Simulation summary

Calculations on ordered Si₀.₅Ge₀.₂₅Sn₀.₂₅ (#115) with HSE06@PBE yield a theoretical bandgap of 0.7 eV.